Ag2NiMn (No. 123) by PBEsol → magnetic moment 1.06 μB per atom